Computed values

Crystal  System  Method  Remark  Result
Ru(0001) surface covered by a quarter monolayer of oxygen on hcp sites in a (2×2) pattern  reaction Ru(tmm)(CO)3 → Ru(tmm)(CO)2* + CO* (Ru(tmm)(CO)3 = tricarbonyl(trimethylenemethane)ruthenium) at a full inhibitor layer of aniline (bound by aniline → C6H6N* + ½ H2; 4.0 per nm²), less one molecule per cell,, in-plane cell area 1.76 nm², pressure of the gas 10 Pa  transition-state theory on optB88-vdW//r²SCAN+rVV10  not checked against measurements; a higher saddle may lie on the way; from a constrained structure, not a true saddle; the product can fall back, so it assumes a further step that takes 1 s; the top may be a constrained point on the way into the layer; with estimated vibrations  log10 of the site-normalized net reaction rate in s⁻¹ at 150 °C, with competing channels neglected -6.0; log10 of the site-normalized net reaction rate in s⁻¹ at 250 °C, with competing channels neglected -7.9; log10 of the site-normalized net reaction rate in s⁻¹ at 350 °C, with competing channels neglected -9.2
non-crystalline HfO₂ with an areal fluorine density of 6.7 atoms nm⁻²  reaction F* + Hf(NMe2)4 → NMe2* + HfF(NMe2)3 (Hf(NMe2)4 = tetrakis(dimethylamido)hafnium), in-plane cell area 1.19 nm², pressure of the gas 10 Pa  transition-state theory on r²SCAN+rVV10  this method missed its lab check on sticking probabilities; crowded by its periodic images; one patch of a glass that a learned potential made; the product can fall back, so it assumes a further step that takes 1 s; the slab has a lower form  log10 of the site-normalized net reaction rate in s⁻¹ at 150 °C, with competing channels neglected -3.5; log10 of the site-normalized net reaction rate in s⁻¹ at 250 °C, with competing channels neglected -1.8; log10 of the site-normalized net reaction rate in s⁻¹ at 350 °C, with competing channels neglected 2.0; log10 of the site-normalized net reaction rate in s⁻¹ at 450 °C, with competing channels neglected 3.9
bare TaN(100) (cubic, distorted)  reaction HfCpCl3 → Hf(C5H5)Cl2* + Cl* (HfCpCl3 = trichloro(cyclopentadienyl)hafnium), in-plane cell area 1.54 nm², pressure of the gas 10 Pa  transition-state theory on rev-vdW-DF2//r²SCAN+rVV10  this method missed its lab check on sticking probabilities; a structure isn't fully relaxed; its electronic state is in doubt; the ideal slab's distortion is peculiar to this cell; the product can fall back, so it assumes a further step that takes 1 s  log10 of the site-normalized net reaction rate in s⁻¹ at 150 °C, with competing channels neglected -1.0; log10 of the site-normalized net reaction rate in s⁻¹ at 250 °C, with competing channels neglected -0.6; log10 of the site-normalized net reaction rate in s⁻¹ at 350 °C, with competing channels neglected -0.4; log10 of the site-normalized net reaction rate in s⁻¹ at 450 °C, with competing channels neglected -0.3
bare Cu(111)  reaction [C6H6N]* + Ru(dmpd)2 → dmpd* + [C6H6N]Ru(dmpd) (Ru(dmpd)2 = bis(2,4-dimethylpentadienyl)ruthenium) at a full inhibitor layer of aniline (bound by aniline → C6H6N* + ½ H2; 5.4 per nm²), 1.48 nm² cell, gas at 10 Pa  transition-state theory on r²SCAN+rVV10  not checked against measurements; a surface atom is drawn up, over an unknown barrier; an inhibitor lifts off the surface, over an unknown barrier; from a constrained structure, not a true saddle; the final products' energy is unknown; with estimated vibrations  log10 of the site-normalized net reaction rate in s⁻¹ at 150 °C, with competing channels neglected -38.9; log10 of the site-normalized net reaction rate in s⁻¹ at 250 °C, with competing channels neglected -31.7; log10 of the site-normalized net reaction rate in s⁻¹ at 350 °C, with competing channels neglected -26.7